* ordered Hf$_{0.5}$Zr$_{0.5}$Ni$_{3}$ [P6$_{3}$/mmc]: PBEsol volume per atom 12.5 Å³/atom